Within LDA, a (001)-oriented surface of Ge3 Sc1 (Cmcm, No. 63) (slab thickness = 3.8 Å) (remark: doubtful: it includes the strain energy of another functional's geometry) is found to have a surface energy of 1.12 J/m². The (110) surface of Ti5WRu4 (P4/mmm) (8.6 Å film) was studied in r²SCAN+SOC (remark: doubtful: it includes the strain energy of another functional's geometry), where its surface energy equals 2.83 J/m². The (110) surface of Au4Si (I-42m) (12.0 Å film) was studied in PET-MAD-S 1.6 (machine-learned potential), where its surface energy equals 0.86 J/m². The (010) surface of Sr3Pd2Sn3 (C2/m) (9.3 Å film) was studied in HSE12s (remark: doubtful: it includes the strain energy of another functional's geometry), where its surface energy equals 0.94 J/m². A (100)-oriented surface of In1 Lu1 O3 (Pnma, No. 62) (slab thickness = 11.4 Å) was studied in MACE-MPA-0+D3(BJ) (machine-learned potential), where its surface energy equals 1.57 J/m². A (10-10)-oriented surface of kotulskite (PdTe) (P6_3/mmc, No. 194) (slab thickness = 14.4 Å) was studied in LDA (remark: doubtful: it includes the strain energy of another functional's geometry), where its surface energy equals 0.69 J/m². Within r2SCAN, the (11-20) surface of B2PSb (R3m) (6.9 Å film) is found to have a surface energy of 1.14 J/m². A (100)-oriented surface of Ga2 In2 S5 Se1 (C2, No. 5) (slab thickness = 18.6 Å) was studied in HSE06 (remark: doubtful: two programs disagree under PBEsol), where its surface energy equals -0.12 J/m². Within LDA, the (10-10) surface of In5AlAs6 (P31m) (12.7 Å film) (remark: doubtful: it includes the strain energy of another functional's geometry) is found to have a surface energy of 0.58 J/m². Within PBEsol, a (110)-oriented surface of Ru1 Ti2 W1 (P4/mmm, No. 123) (slab thickness = 8.7 Å) is found to have a surface energy of 2.86 J/m². The (11-20) surface of TiAuAl (P63/mmc) (4.4 Å film) was studied in r²SCAN+D3(BJ)+SOC (remark: doubtful: it includes the strain energy of another functional's geometry), where its surface energy equals 1.94 J/m². A (110)-oriented surface of Al3 Rh1 Ru2 (P4/mmm, No. 123) (slab thickness = 6.3 Å) was studied in HISS+SOC (remark: doubtful: it includes the strain energy of another functional's geometry), where its surface energy equals 2.52 J/m².